{"formula": "SrSbTe2F", "sg": "P4/nmm", "xc": "r2SCAN+rVV10", "energy above hull [meV/atom]": 36}
{"formula": "WP₃O₉", "sg": "Cc", "case": "at 300 K", "xc": "r2SCAN+U", "four phonon percent of heat carrying phonons scattering": 27, "tunnelling percent of conductivity": 38}
{"formula": "ScPd₆Au", "sg": "P4/mmm", "case": "Au-197 Mossbauer data", "xc": "r2SCAN", "quadrupole splitting (Au) [mm/s]": -0.02, "field gradient Vzz (Au) [×10²¹ V/m²]": -0.21, "field gradient's asymmetry (Au)": 0.00}
{"formula": "15R-zinc(II) sulfide", "case": "holes in the valence band", "xc": "HSE06+SOC", "Seebeck coefficient at 300 K (doping 1e+19 per cm³) [μV/K]": 347}